DFT results

In5Te2Se2S [R3m, no. 160], (11-20) surface plane, 4.2 Å thin film
functional: r²SCAN
density of states within about 0.2 eV of the Fermi level: 0.129 states/eV per atom

iron monoboride [Pnma, no. 62], (001) surface plane, 7.9 Å thin film
functional: PBEsol
density of states within about 0.2 eV of the Fermi level: 0.688 states/eV per atom
spin polarisation near the Fermi level: -47.56 %
largest spin moment on one atom: 1.788 μB

HfAuZn4 [P6/mmm, no. 191]
functional: r²SCAN+D3(BJ)+SOC
density of states within about 0.2 eV of the Fermi level: 0.344 states/eV per atom

Ag2MoBr6 [R-3]
functional: LDA
density of states within about 0.2 eV of the Fermi level: 0.528 states/eV per atom
spin polarisation near the Fermi level: 99.32 %
largest spin moment on one atom: 1.676 μB

Pd2Cu2Sn [C2/m], (010) surface, 8.0 Å film
functional: r²SCAN+SOC
density of states within about 0.2 eV of the Fermi level: 0.434 states/eV per atom

Ca5Au4Ge [P4/mmm, no. 123], (110) surface plane, 7.5 Å thin film
functional: r²SCAN
density of states within about 0.2 eV of the Fermi level: 0.522 states/eV per atom

Ba2ScO4 [I4/mmm, no. 139]
functional: PBEsol
density of states within about 0.2 eV of the Fermi level: 1.111 states/eV per atom
shear modulus (Hill average): 49.24 GPa
Young's modulus (Hill average): 127.1 GPa
elastic constant C11: 186.7 GPa
elastic constant C12: 53.68 GPa
elastic constant C13: 64.19 GPa

Ca2Rh [Fm-3m]
functional: HSE06
density of states within about 0.2 eV of the Fermi level: 0.636 states/eV per atom
mean Fermi velocity: 5.003 10⁵ m/s

AgCu4Al2 [I4/mmm, no. 139]
functional: PBEsol
density of states within about 0.2 eV of the Fermi level: 0.261 states/eV per atom
shear modulus (Hill average): 46.12 GPa
Young's modulus (Hill average): 124.8 GPa
elastic constant C11: 155.0 GPa
elastic constant C12: 134.1 GPa
elastic constant C13: 129.8 GPa

Pt2PdGe4 [R-3m, no. 166], (11-20) surface plane, 4.0 Å thin film
functional: AM05
density of states within about 0.2 eV of the Fermi level: 0.590 states/eV per atom

Fe2Co3Ni2, (100) film, about 8 Å thick (on the ordered crystal's own axes)
functional: LDA
density of states within about 0.2 eV of the Fermi level: 1.053 states/eV per atom
spin polarisation near the Fermi level: -68.00 %
largest spin moment on one atom: 2.877 μB

Hf2Zr3C5 [C2/m, no. 12], (100) surface plane, 19.0 Å thin film
functional: PBEsol
density of states within about 0.2 eV of the Fermi level: 0.321 states/eV per atom

Y5PtAu4 [P4/mmm], (110) surface, 10.0 Å film
functional: optB88-vdW
density of states within about 0.2 eV of the Fermi level: 0.799 states/eV per atom

WTi2VC4 [C2/m, no. 12], (010) surface plane, 7.5 Å thin film
functional: PBEsol
density of states within about 0.2 eV of the Fermi level: 0.457 states/eV per atom

TmFe2Si2 [I4/mmm, no. 139], (100) surface plane, 3.9 Å thin film
functional: r²SCAN
remark: doubtful
density of states within about 0.2 eV of the Fermi level: 0.833 states/eV per atom

Y4PtIn3 [P4/mmm, no. 123]
functional: PBEsol
density of states within about 0.2 eV of the Fermi level: 0.580 states/eV per atom

VSiSb [P4/nmm, no. 129]
functional: r²SCAN
density of states within about 0.2 eV of the Fermi level: 0.200 states/eV per atom

Nb4W3Mo4, (110) film, about 9 Å thick (on the ordered crystal's own axes)
functional: HSE06
density of states within about 0.2 eV of the Fermi level: 0.571 states/eV per atom

CoPd4Al5 [P4/mmm, no. 123], (110) surface plane, 8.5 Å thin film
functional: HSE06
density of states within about 0.2 eV of the Fermi level: 0.269 states/eV per atom
spin polarisation near the Fermi level: -2.26 %
largest spin moment on one atom: 1.660 μB

MnFe2Ni3 [C2/m, no. 12], (100) surface plane, 14.9 Å thin film
functional: r²SCAN+rVV10
density of states within about 0.2 eV of the Fermi level: 0.862 states/eV per atom
spin polarisation near the Fermi level: -64.35 %
largest spin moment on one atom: 3.675 μB

double perovskite Ba2CaReO6 [I4/m, no. 87]
functional: r²SCAN
density of states within about 0.2 eV of the Fermi level: 0.485 states/eV per atom

V2Ru, film, in (0001) orientation,, slab thickness ca. 13 Å, Miller indices {111} in the underlying cubic lattice, Ta substitution at the outermost V positions
functional: optB86b-vdW
density of states within about 0.2 eV of the Fermi level: 0.808 states/eV per atom

MnRu3 [Pmmn, no. 59]
functional: PBEsol
density of states within about 0.2 eV of the Fermi level: 0.915 states/eV per atom

Ti4InSiC2 [P-6m2], (11-20) surface, 7.7 Å film
functional: r²SCAN
density of states within about 0.2 eV of the Fermi level: 0.520 states/eV per atom